Simulation summary

Compound & Symmetry & System & Theory & Remark & Hf-177 isotropic HFCC [MHz] & ¹⁷⁷Hf dipolar HFC A_dip (A∥ = A_iso + 2A_dip) [MHz] \\
\hline
HfO₂ & Pca2₁ & N-for-O substitution paired with a Ta-for-Hf substitution, charge +1, spin 1/2, on the O site with 3 Hf at a mean 2.10 Å, about C1 symmetry, nucleus: Hf with 6 O at 2.03 to 2.24 Å and 1 N at 2.26 Å, 2.26 Å from the atom with the most spin & r2SCAN on HSE06 geometries & hardly checked against measurements for such a metal; the electron may be partly the host's own; the isotropic part lacks core polarization & -19.4 & -0.42 \\